Simulation summary

- B1 cadmium monoxide, -0.75% isotropic strain within the (110) plane: DFT-PBEsol density of electronic states g(E) within roughly 0.2 eV on either side of the Fermi level 0.214 states/eV per atom, average Fermi velocity 2.320 10⁵ m/s, E(ε) − E(0) 0.911 meV atom⁻¹, average in-plane stress (tensile positive) -1.500 GPa